1. NdPdAs (space group P6₃/mmc, No. 194): r2SCAN meta-GGA wavelength of the reflectance dip 420 nm, dip reflectivity R_dip 35 %
2. Ba₄ONF₂ (space group P2/m, No. 10): r2SCAN meta-GGA wavelength of the reflectance dip 660 nm, dip reflectivity R_dip 3 %
3. Y₄CuPSe₂ (space group P2/m, No. 10): r2SCAN meta-GGA wavelength of the reflectance dip 580 nm, dip reflectivity R_dip 22 %
4. Ca2Mg3Pt2In (space group Cm): r2SCAN meta-GGA wavelength of the reflectance dip 420 nm, dip reflectivity R_dip 45 %
5. RuB (space group Immm, No. 71): r2SCAN meta-GGA wavelength of the reflectance dip 550 nm, dip reflectivity R_dip 37 %
6. CaCu4Si3 (space group P4/mmm): r2SCAN meta-GGA wavelength of the reflectance dip 450 nm, dip reflectivity R_dip 20 %
7. PdPtSe₄ (space group C2/m, No. 12): r2SCAN+rVV10 wavelength of the reflectance dip 740 nm, dip reflectivity R_dip 56 %
8. Fe₇Ir (space group I4/mmm, No. 139): r2SCAN meta-GGA wavelength of the reflectance dip 430 nm, dip reflectivity R_dip 49 %
9. TiCuP₂ (space group P4/nmm, No. 129): r2SCAN meta-GGA wavelength of the reflectance dip 400 nm, dip reflectivity R_dip 46 %
10. Zr₅As₃S (space group P6₃/mcm, No. 193): r2SCAN meta-GGA wavelength of the reflectance dip 390 nm, dip reflectivity R_dip 37 %
11. SrPdCuP₂ (space group I4̄m2, No. 119): r2SCAN meta-GGA wavelength of the reflectance dip 440 nm, dip reflectivity R_dip 36 %
12. Sr₂Pt₂In₃Sn (space group Cm, No. 8): r2SCAN meta-GGA wavelength of the reflectance dip 520 nm, dip reflectivity R_dip 49 %
13. BiInO₂ (space group P6₃/mmc, No. 194): r2SCAN meta-GGA wavelength of the reflectance dip 560 nm, dip reflectivity R_dip 29 %
14. Sc₂HfTi₃N₆ (space group C2/m, No. 12): r2SCAN meta-GGA wavelength of the reflectance dip 440 nm, dip reflectivity R_dip 15 %
15. MgNi₂Ga (space group Fm3̄m, No. 225): r2SCAN meta-GGA wavelength of the reflectance dip 440 nm, dip reflectivity R_dip 29 %
16. NbVMn₂ (space group P4/mmm, No. 123): r2SCAN meta-GGA wavelength of the reflectance dip 520 nm, dip reflectivity R_dip 47 %
17. Ca₃Pd₂P₄ (space group C2/m, No. 12): r2SCAN meta-GGA wavelength of the reflectance dip 600 nm, dip reflectivity R_dip 34 %
18. La2Rh3AuSn4 (space group P-4m2): r2SCAN meta-GGA wavelength of the reflectance dip 400 nm, dip reflectivity R_dip 34 %
19. Zr₃TaSi₂ (space group Fmm2, No. 42): r2SCAN meta-GGA wavelength of the reflectance dip 470 nm, dip reflectivity R_dip 48 %
20. Y₃AgIn₃Ge₂ (space group P6̄2m, No. 189): r2SCAN meta-GGA wavelength of the reflectance dip 650 nm, dip reflectivity R_dip 52 %
21. Rb9Au3O2 (space group P-3m1): r2SCAN meta-GGA wavelength of the reflectance dip 610 nm, dip reflectivity R_dip 5 %
22. La₆AuZn₅ (space group Immm, No. 71): r2SCAN meta-GGA wavelength of the reflectance dip 650 nm, dip reflectivity R_dip 58 %
23. LaCu₂GaP (space group I4mm, No. 107): r2SCAN meta-GGA wavelength of the reflectance dip 680 nm, dip reflectivity R_dip 45 %
24. SrNi₂Al₃ (space group Cmcm, No. 63): r2SCAN meta-GGA wavelength of the reflectance dip 480 nm, dip reflectivity R_dip 45 %
25. Ti₆Rh₂N (space group P2₁/c, No. 14): r2SCAN meta-GGA wavelength of the reflectance dip 480 nm, dip reflectivity R_dip 44 %
26. Ti₂MoFe₅B₂ (space group P4/mbm, No. 127): r2SCAN meta-GGA wavelength of the reflectance dip 390 nm, dip reflectivity R_dip 58 %
27. Ra₂AmWO₆ (space group Fm3̄m, No. 225): r2SCAN+U wavelength of the reflectance dip 650 nm, dip reflectivity R_dip 0.0 %
28. Sc3RhPd2Sn3 (space group P-62m): r2SCAN meta-GGA wavelength of the reflectance dip 440 nm, dip reflectivity R_dip 45 %
29. Y₂ScAgC (space group P4/mmm, No. 123): r2SCAN meta-GGA wavelength of the reflectance dip 600 nm, dip reflectivity R_dip 37 %
30. LaIr₂Al₂ (space group P4/nmm, No. 129): r2SCAN meta-GGA wavelength of the reflectance dip 580 nm, dip reflectivity R_dip 51 %
31. Y₂RuAg₂ (space group I4/mmm, No. 139): r2SCAN meta-GGA wavelength of the reflectance dip 390 nm, dip reflectivity R_dip 39 %
32. Zr₅Ir₆Zn (space group Immm, No. 71): r2SCAN meta-GGA wavelength of the reflectance dip 460 nm, dip reflectivity R_dip 47 %